First-principles data

PbAlPuO6 (space group P-31c) | r²SCAN shifted to the HSE06 gap | long-wavelength index of refraction 2.39 | high-frequency dielectric constant 5.69 | n(589 nm) 2.70 | birefringence Δn at long wavelengths 0.091 | birefringence Δn at 589 nm 0.011 | optical absorption edge at 1 μm⁻¹ (direct transitions only) 2.31 eV
LaZrPt (space group P4/nmm) | DFT-r2SCAN | absorptive part ε2 of the interband dielectric function averaged from 800 to 2500 nm 19
ScWCr4 (space group F-43m) | DFT-r2SCAN | modulus of elasticity in shear 86.1 GPa | Young's modulus E 229 GPa | Poisson coefficient 0.33 | density 8.89 g/cm³ | incompressibility K 227 GPa | AU 0.09
SrCaMg2Ni (space group P4/mmm) | DFT-r2SCAN | minimum Mg–Ni interatomic distance 2.58 Å | minimum Ca–Ni interatomic distance 2.60 Å | minimum Sr–Ca interatomic distance 3.65 Å